Calculated properties

the Nb-Mo-Co compound NbMoCo4 (space group #216) (uniaxial [111] strain of +1%) was studied in DFT-PBEsol, where its mean density of states in a window of roughly ±0.2 eV centred on EF equals 1.795 states/eV per atom, its E(ε) − E(0) equals 1.154 meV per atom and its uniaxial stress (tension positive) equals 3.404 GPa.

the tungsten rhenium sulfide WReS4 (space group #8) ((100) biaxial strain, ε = -1.5%) was studied in r2SCAN+D3(BJ), where its mean density of states in a window of roughly ±0.2 eV centred on EF equals 0.411 states/eV per atom, its E(ε) − E(0) equals 4.998 meV per atom and its direction-averaged in-plane stress σip (positive for tension) equals -3.167 GPa.